First-principles data

With DFT-r2SCAN, we obtain for a Zn atom (bonded to 4 O; 3.23 Å from the defect) at interstitial H (charge +1; as a hydroxyl; nearest metals Zn at 2.3 Å, Ga at 2.4 Å, Zn at 2.8 Å, In at 3.0 Å and Ga at 3.1 Å) in amorphous-phase InGaZnO₄ (remark: such values missed their lab check; a learned potential made the glass; the structure isn't a minimum in HSE06; includes a lasting rearrangement of the glass; the sign means little, as η is near 1) a quadrupole coupling C_Q of ⁶⁷Zn of -10.3 MHz and a field-gradient asymmetry η of 0.93.